orthorhombic CdZn4O5 in #71 (with the lattice vectors of MgZn4O5) was studied in r2SCAN meta-GGA, where its mean distance to the nearest neighbour equals 2.073 Å and its mean distance from the Cd site to its 6 nearest neighbours equals 2.226 Å.